Calculated properties

Within r2SCAN on HSE06 geometries, a pair made of a vacant O site and a Cl atom occupying an O lattice site in monoclinic zirconium(IV) oxide (S = 1/2 center of charge -2 and roughly C1 symmetry, on one O site coordinated by 4 Zr at 2.21 Å on average and another by 3 Zr at 2.09 Å on average) is found to have a sum of Cl atomic spin populations of 0.01 electrons, a sum of O atomic spin populations of 0.26 electrons and a sum of Zr atomic spin populations of 0.73 electrons.
A Ga atom (bonded to 4 O; 3.80 Å from the defect) at interstitial H (charge +1; as a hydroxyl; nearest metals Zn at 2.4 Å, In at 2.4 Å, Zn at 2.5 Å, Zn at 2.7 Å and Zn at 2.7 Å) in amorphous In-Ga-Zn oxide (In:Ga:Zn = 1:3:2) was studied in r2SCAN (remark: not checked against measurements; a learned potential made the glass; without the cell's charged background, about 0.2 eV higher per unit of positive charge; with the core hole its sign may differ), where its ΔEB(Ga 1s, initial state) with respect to the pristine-film Ga average equals 0.14 eV and its initial-state Ga 1s core-level binding energy shift relative to the same atom in the defect-free structure equals 0.08 eV.
Within RPBE, the (31-42)-twin boundary in WC-prototype TaN (remark: not checked against measurements; a lower structure may exist) is found to have an interfacial energy of the grain boundary of 2.699 J/m^2.
A S atom occupying a N lattice site in β-trisilicon tetranitride (No. 176) (N sublattice position coordinated by 3 Si atoms, mean separation 1.74 Å, total spin magnetization 1 μB (charge state -2), 0 μB (charge state -3), metastable state of the -3 defect) was studied in r2SCAN (remark: it has rearranged away from the named sites; one charge is never the lowest (negative U); such values missed their lab check), where its luminescence band width at 0 K for capture of a hole by the defect with charge -3 equals 0.54 eV.
the H3PO4-aided reaction of Si(NH2)2F-NHSiH3 (SiN cluster model) with liquid water to break the Si-N bond (3 extra explicit H2O, [etchant] = 1 M, associative alternative to the lowest pathway found) was studied in PBE0-D3(BJ)/SMD//B3LYP-D4 (remark: this method missed its lab check; ωB97M-V's Si-N barriers are far below those from measured etch rates), where its effective activation Gibbs energy at 25 °C (maximum rise above the lowest preceding minimum, reactants included) equals 95.2 kJ mol⁻¹.
Within rev-vdW-DF2, MoCp(CO)(NO) adsorbed on Mo(111) is found to have a shortest bond from adsorbate Mo to surface Mo of 2.64 angstrom, a closest C(ads)–Mo(surf) contact of 2.21 angstrom, a closest O(ads)–Mo(surf) contact of 2.03 angstrom, a closest N(ads)–Mo(surf) contact of 2.11 angstrom, a longest Mo–C bond in the adsorbed species of 2.38 angstrom and a largest C-C bond length inside the adsorbate of 1.44 angstrom.
Within ωB97M-V/SMD//B3LYP-D4 with no outer waters, [Bi(C4H4O6)(H2O)5]+ in aqueous media (distorted pentagonal bipyramidal, singlet, ligand bound by 1 alcohol O and 1 carboxyl O, protonated at alcohol O and carboxyl O; ligand, in any protonation state: L-tartrate) is found to have a Bi partial atomic charge (IAO) of 1.76 e, an intrinsic atomic orbital charge on the L-tartrate ligand of -1.25 e, an IAO charge per coordinated H2O (avg.) of 0.10 e and a highest IAO charge on any H atom of 0.437 e.
Within scalar-relativistic PBE0, an isolated pair of neutral Y and Cs atoms (lowest electronic state found, relative to the separate atoms) (remark: not checked against measurements) is found to have a pair interaction energy at an interatomic distance of 0.8 Å of 631.7 eV, a pair interaction energy at an interatomic distance of 0.9 Å of 409.3 eV, a pair interaction energy at an interatomic distance of 1 Å of 277.1 eV, a pair interaction energy at an interatomic distance of 1.1 Å of 191.9 eV, a pair interaction energy at an interatomic distance of 1.2 Å of 134.3 eV and a pair interaction energy at an interatomic distance of 1.3 Å of 95.42 eV.